Calculations on cubic BiAcF6 [No. 200] with HSE06 hybrid DFT yield a calculated smallest direct band-gap energy Eg,dir of 5.79 eV.
Calculations on rhombohedral SnIn [No. 166] with r2SCAN meta-GGA yield an E_form of 0.12 eV/atom.
Calculations on monoclinic antimony phosphate [No. 11] with HSE06 hybrid DFT yield an optical dielectric constant of 3.13, a lowest zone-centre optical mode frequency of 59 cm⁻¹ and an ω_max(Γ) with LO–TO splitting of 1209 cm⁻¹.
Calculations on rhombohedral Bi3BaPo6 [No. 166] with r2SCAN+rVV10 yield a photon-energy span of the hyperbolic band of 0.00 eV, a CIELAB chroma C*ab of 5, a CIE 1976 lightness (L*) of 84, a red–green coordinate a* of -1, a yellowness (b*) of -4 and a minimum principal-axis plasma energy ħω_p,min of 1.10 eV.
With r2SCAN, static, by perturbation theory, we obtain for tetragonal TiAg2BaS4 [No. 121] a powder average of the second-order non-linear coefficient d at zero frequency of 86.24 pm/V and a static SHG d_max (parallel polarizations) of 117.83 pm/V.
Calculations on rhombohedral CeLi4Ge2 [No. 166] with r2SCAN+rVV10 yield a magnetization M of 0.00 μB per atom.
With r2SCAN, of the electrons alone, at long wavelengths, we obtain for SrIF [P4/nmm] a refr. index of 1.798 and a birefringence of 0.093.
Calculations on trigonal RaGeTeO6 [No. 149] with r2SCAN meta-GGA yield an E_form of -1.93 eV/atom.
Calculations on LiInSe [Aem2] with HSE06 hybrid DFT yield a calculated bandgap energy of 0.78 eV.
Calculations on rhombohedral Sn2KSbTe4 [No. 166] with r2SCAN+rVV10 yield a formation energy with respect to competing phases of -6 meV atom⁻¹.
With perturbation theory (r2SCAN), we obtain for cubic TaAg3Te4 [No. 215] (temperature: 300, bands: hse06, carriers: electrons, doping: 19) an ion-clamped dielectric constant passed to AMSET of 6.4.
Calculations on TeOF2 [Cmcm] with HSE06 hybrid DFT yield a calculated bandgap energy of 4.69 eV.